First-principles data

Within r2SCAN, Sc6CuP2 (P-62m) is found to have a calculated band gap Eg of 0.00 eV. Within r2SCAN, Ca3PaZr2P6 (C2/m) is found to have a calculated band gap Eg of 0.00 eV. Ca3TmSb3 (Cc) was studied in r2SCAN+rVV10 (remark: 4f levels left out), where its calculated band gap Eg equals 0.80 eV. Within r2SCAN, Sr8InGa2 (C2/m) is found to have a calculated band gap Eg of 0.00 eV. Within HSE06, ZnInGaTe4 (I-4) is found to have a calculated band gap Eg of 1.87 eV. CuPdP2O7 (C2/c) was studied in r2SCAN+U, where its calculated band gap Eg equals 1.31 eV. Y5Fe2In4 (Pbam) was studied in r2SCAN, where its calculated band gap Eg equals 0.00 eV. Within HSE06, Ti2Te3 (R-3c) is found to have a calculated band gap Eg of 0.00 eV. Within HSE06, K3LiMn2Cl9 (P-3m1) is found to have a calculated band gap Eg of 0.00 eV. CaYInCl6 (P-31c) was studied in HSE06, where its calculated band gap Eg equals 4.42 eV. Ti3Cu4Zn (P4/mmm) was studied in r2SCAN, where its calculated band gap Eg equals 0.00 eV. HgAsP (R3m) was studied in HSE06, where its calculated band gap Eg equals 0.77 eV. NbMoSe4 (P-6m2) was studied in HSE06, where its calculated band gap Eg equals 0.14 eV. Within HSE06, Cu2CdI2Br2 (P2) is found to have a calculated band gap Eg of 2.35 eV. Within HSE06, C8H20BNaO4 (P2_12_12) is found to have a calculated band gap Eg of 6.39 eV. FeMoTe2 (P3m1) was studied in HSE06, where its calculated band gap Eg equals 0.13 eV.